- Cu4Zn (I4/m): DFT-r2SCAN avg. Im ε_inter for λ from 800 to 2500 nm 0.88
- orthorhombic Ti₂NiCu₃ (Fddd, #70): DFT-r2SCAN avg. Im ε_inter for λ from 800 to 2500 nm 51
- MnIr3 (I4/mmm): DFT-r2SCAN avg. Im ε_inter for λ from 800 to 2500 nm 66
- Pd8Se2S (C2/m): DFT-r2SCAN avg. Im ε_inter for λ from 800 to 2500 nm 39
- tetragonal HfNb₂In (P4/mmm, #123): DFT-r2SCAN avg. Im ε_inter for λ from 800 to 2500 nm 42
- Y3CuS2 (Immm): DFT-r2SCAN avg. Im ε_inter for λ from 800 to 2500 nm 17
- tetragonal GaHfSe (P4/nmm, #129): DFT-r2SCAN avg. Im ε_inter for λ from 800 to 2500 nm 9.3
- rhombohedral Sc₄Pd₃Pt (R3̄m, #166): DFT-r2SCAN avg. Im ε_inter for λ from 800 to 2500 nm 13
- monoclinic LiV₆O₁₃ (C2/m, #12): r2SCAN+U avg. Im ε_inter for λ from 800 to 2500 nm 4.1
- monoclinic Ba₂Pt₆GaSb (C2/m, #12): DFT-r2SCAN avg. Im ε_inter for λ from 800 to 2500 nm 28
- Sr2PtAuP2 (P-6m2): DFT-r2SCAN avg. Im ε_inter for λ from 800 to 2500 nm 12
- La2Ir3AuSb4 (P-4m2): DFT-r2SCAN avg. Im ε_inter for λ from 800 to 2500 nm 24
- orthorhombic Ta₃Ga (Cmcm, #63): DFT-r2SCAN avg. Im ε_inter for λ from 800 to 2500 nm 46
- hexagonal LaTaB₄ (P6/mmm, #191): DFT-r2SCAN avg. Im ε_inter for λ from 800 to 2500 nm 32
- orthorhombic Ti₃ZnO (Cmcm, #63): DFT-r2SCAN avg. Im ε_inter for λ from 800 to 2500 nm 29
- monoclinic Sr₂GaSi₂ (C2/m, #12): DFT-r2SCAN avg. Im ε_inter for λ from 800 to 2500 nm 19
- Zr2NbAl (Cmcm): DFT-r2SCAN avg. Im ε_inter for λ from 800 to 2500 nm 47
- SrIr2Al2 (P4/nmm): DFT-r2SCAN avg. Im ε_inter for λ from 800 to 2500 nm 29
- rhombohedral Au₃InSn₃ (R3̄, #148): DFT-r2SCAN avg. Im ε_inter for λ from 800 to 2500 nm 67
- tetragonal BaAu₆Ge₂ (P4/mmm, #123): DFT-r2SCAN avg. Im ε_inter for λ from 800 to 2500 nm 35
- Mn3Fe (Cmmm): DFT-r2SCAN avg. Im ε_inter for λ from 800 to 2500 nm 37
- tetragonal MnCo₂Al₃ (P4/mmm, #123): DFT-r2SCAN avg. Im ε_inter for λ from 800 to 2500 nm 29
- Y2CoGe4 (Amm2): DFT-r2SCAN avg. Im ε_inter for λ from 800 to 2500 nm 24
- monoclinic PdPtIn (P2₁/m, #11): DFT-r2SCAN avg. Im ε_inter for λ from 800 to 2500 nm 19
- tetragonal MgZr₂Rh₂ (P4/mbm, #127): DFT-r2SCAN avg. Im ε_inter for λ from 800 to 2500 nm 35
- monoclinic Sc₃Ag₂Sn₄ (C2/m, #12): DFT-r2SCAN avg. Im ε_inter for λ from 800 to 2500 nm 32
- orthorhombic TiV₂C (Cmcm, #63): DFT-r2SCAN avg. Im ε_inter for λ from 800 to 2500 nm 34
- orthorhombic Pd₈Ga₂Ge (Immm, #71): DFT-r2SCAN avg. Im ε_inter for λ from 800 to 2500 nm 39
- orthorhombic LaRuSn (Pnma, #62): DFT-r2SCAN avg. Im ε_inter for λ from 800 to 2500 nm 26
- Zr2Se3 (C2/m): DFT-r2SCAN avg. Im ε_inter for λ from 800 to 2500 nm 15
- hexagonal Mg₂PtAl₃ (P6₃/mmc, #194): DFT-r2SCAN avg. Im ε_inter for λ from 800 to 2500 nm 36
- Sc2B3C2 (Cmmm): DFT-r2SCAN avg. Im ε_inter for λ from 800 to 2500 nm 11